DFT results

## amorphous indium gallium zinc oxide with an atomic ratio of In:Ga:Zn = 1:2:1, Zn atom (bonded to 4 O at 1.93 to 2.12 Å), defect-free, quenched sample 6
HSE06 on r2SCAN geometries results
remark: such values missed their lab check; a learned potential made the glass
quadrupole coupling C_Q of ⁶⁷Zn: 41.5 MHz

## PtSSe (Se-Pt-S from the bottom) on PtSe₂ bilayer as its top layer slides from the AbC AcB into the AbC BaC stacking, sites lettered from the bottom, anions in capitals, strained to a common lattice
optB86b-vdW results
remark: not checked against measurements
lattice constant: 3.666 Å
change in the electrostatic potential step (vacuum above minus below): -169.3 mV
switchable 2D polarization (half the magnitude of the change in the vertical dipole per area): 0.749 pC/m

## CH₃OH on the (0001) surface of ruthenium precovered with 9.8 CO species per nm², 1.02 nm² cell
rev-vdW-DF2 results
remark: this method missed its lab check on clean surfaces
adsorption energy (negative if bound): -1.06 eV
change in adsorption energy from the clean surface (positive if weaker): -0.30 eV

## aqueous conversion of [LaBr(H2O)7]²⁺ (square antiprismatic, singlet) to [LaBr(H2O)9]²⁺ (bicapped square antiprismatic, singlet), balanced by liquid water
ωB97M-V/SMD//B3LYP-D4 with no outer waters results
remark: not checked against measurements
standard Gibbs energy change at 25 °C: 15.0 kJ/mol

## W(CH3)6 adsorbed on Si-terminated tetragonal WSi2(112) precovered with 14.5 Si per nm², 1.24 nm² cell
RPBE//rev-vdW-DF2 results
remark: the same calculation in rev-vdW-DF2 missed its lab check on clean surfaces; an adsorbed state may be short-lived; the search may have missed a lower arrangement of the layer
adsorption energy (negative if bound): 0.89 eV

## an O vacancy with added 2 H near the interface of amorphous ZrO2 on amorphous SiO2, 1.2 Å into the amorphous ZrO2 from interface 1
r²SCAN results
remark: one site in one model; not checked against measurements
binding energy (positive if bound) relative to 2 free H atoms (charge +1 before and after): 4.97 eV
binding energy (positive if bound) relative to 2 free H atoms (charge 0 before and after): 6.13 eV
binding energy (positive if bound) relative to 2 free H atoms (Fermi level at the CBM of amorphous ZrO2): 6.13 eV

## Si2CN4 (Aea2), Er dopant on a C site
r2SCAN with HSE06 band edges results
remark: an unsure finite-size correction; the host's gap may be too narrow; this method missed its lab check; 4f levels left out
transition level above valence band (+3/+2): 1.01 eV
transition level below conduction band (+3/+2): 4.76 eV

## the aqueous cleavage of the Ga-N bond of Ga(OH)2(H2O)-NHGa(OH)2(H2O) (a cluster model of GaN) by HBr, 3 further explicit waters, etchant at 1 mol/L, its parts already together, a path on which the metal first binds the new group
PBE0-D3(BJ)/SMD//B3LYP-D4 results
remark: this method missed its lab check; includes the metal's uptake of water; the metal may hold too few waters; forms with a further bridge, which can be much lower, were left out
Gibbs energy of the first transition state relative to the separated reactants (Ga-Br forms, 25 °C): -25.4 kJ/mol

## diamond (Fd-3m) with 0.781% of the C atoms replaced by As (1.4×10²¹ cm⁻³), periodic array of neutral dopants, at the undoped r2SCAN lattice
r²SCAN results
remark: the same calculation in HSE06 missed its lab check
change from spin-orbit coupling in the optical effective mass (undoped host with as many electrons in rigid bands): 0.0 %

## monoclinic zirconium(IV) oxide (P2₁/c, No. 14), chlorine substitutional on oxygen adjacent to an yttrium substitutional on zirconium (ClO–YZr), charge -1, spin 1/2, on the O site with 3 Zr at a mean 2.09 Å, about C1 symmetry, nucleus: Cl with 2 Zr at 2.44 to 2.46 Å, 3 O at 2.62 to 2.75 Å and 1 Y at 2.67 Å, part of the defect, 2.46 Å from the atom with the most spin
HSE results
remark: the isotropic part lacks core polarization; in a test radical the isotropic part was over 25% off the all-electron value
principal ³⁵Cl hyperfine value (smallest in size): -1.98 MHz
principal ³⁵Cl hyperfine value (middle in size): -2.61 MHz
principal ³⁵Cl hyperfine value (largest in size): -3.44 MHz

## low quartz (silicon(IV) oxide), tin substitutional on silicon adjacent to a fluorine interstitial (Sn(Si)–Fᵢ), in its lowest form at each charge
HSE results
remark: not checked against measurements
relaxation volume (charge 0): 32.8 Å³

## bilayer of α-In2Se3-type Al2Se3 (fourfold side down) on α-In2Se3-type Al2Se3 (fourfold side up) in AcBbA CbBaC stacking, sites lettered from the bottom, anions in capitals
rev-vdW-DF2 results
remark: not checked against measurements; sensitive to the choice of valence shells
energy relative to AcBbA BaAcB stacking: -4.03 meV per unit cell
interlayer spacing between the facing atomic planes: 3.262 Å